DFT results

crystal  symmetry  system  method  calculated Eg (direct) [eV]
MgGaNO (100) surface  Pca2_1  thickness t = 8.4 Å  HISS  3.607